(101) face of alpha-cristobalite SiO2 carrying 4.9 hydroxyls per square nanometre as single silanols, Sn atom (in C6H20HfN3O3Sn; bonded to 3 O and N, and to 2 O of the surface) of the adsorbed product of the step Sn-O-H* + Hf(NMe2)4 → Sn-O-Hf(NMe2)3* + HNMe2 (earlier: SnCl4 binds at O-H and loses Cl as HCl, then H2O replaces the grafted group's Cl with OH, releasing HCl (three times)), θ = 0.61 nm⁻² / r2SCAN ΔSCF on r2SCAN+rVV10 geometries (remark: not checked against measurements; the product may have lower forms; less sure, as electrons probably drifted into a level that the hole pulls down) / core-level Sn 3d5/2 binding-energy shift (relative to Sn bonded to 4 Cl in gaseous SnCl4): -2.15 eV / final-state (screening) part of the Sn 3d5/2 shift (relative to Sn bonded to 4 Cl in gaseous SnCl4): -0.69 eV
amorphous InGaZnO4 quenched at 270 K/ps, O atom (bonded to 1 In, 2 Ga and 1 Zn; 3.71 Å from the defect) at an O vacancy holding two H (charge 0; as two H on metals; the missing O was bonded to 3 Zn; nearest metals Zn at 1.6 Å, Zn at 2.1 Å, Zn at 2.3 Å, Zn at 3.1 Å and In at 3.7 Å) / r2SCAN meta-GGA (remark: such values missed their lab check; a learned potential made the glass) / quadrupole coupling C_Q of ¹⁷O: 3.09 MHz / field-gradient asymmetry η: 0.28